Computed values

Formula  Space group  System  Theory  Remark  Result
InGaZnO4  P2/m  oxygen-aluminum pair (O_i–Al_Zn), Ga and Zn ordered in rows, charge 0, spin 1/2, about C1 symmetry, nucleus: Ga with 4 O at 1.82 to 1.91 Å, 3.43 Å from the atom with the most spin  HSE06 hybrid DFT  this charge is never the stable one  ⁶⁹Ga nuclear quadrupole coupling eQV_zz/h -31.9 MHz; quadrupole asymmetry parameter 0.18; spin-up minus spin-down electron count in the atom's Voronoi cell -0.001 electrons; integrated s spin density inside the atomic PAW sphere -0.002 electrons; l = 1 component of the spin population in the atom's PAW sphere -0.002 electrons; d-orbital spin population in the atom's PAW sphere 0.005 electrons
wurtzite GaN  P63mc  B on Ga's site next to a vacancy of Ga, charge -1, spin 1, about C1 symmetry, nucleus: Ga with 4 N at 1.92 to 1.99 Å, 3.62 Å from the atom with the most spin  HSE06 hybrid DFT  -  ⁶⁹Ga nuclear quadrupole coupling eQV_zz/h 16.6 MHz; quadrupole asymmetry parameter 0.74; spin-up minus spin-down electron count in the atom's Voronoi cell -0.006 electrons; integrated s spin density inside the atomic PAW sphere -0.006 electrons; l = 1 component of the spin population in the atom's PAW sphere -0.011 electrons; d-orbital spin population in the atom's PAW sphere 0.009 electrons
β-Ga2O3  C2/m  Co on Ga's site, charge +1, spin 1/2, on the Ga site with 6 O at a mean 2.00 Å, about Cs symmetry, nucleus: Ga with 6 O at 1.92 to 2.13 Å, 3.09 Å from the atom with the most spin, mean of 2 alike  DD-PBE0 on HSE06 geometries  -  ⁶⁹Ga nuclear quadrupole coupling eQV_zz/h 10.4 MHz; spin-up minus spin-down electron count in the atom's Voronoi cell 0.001 electrons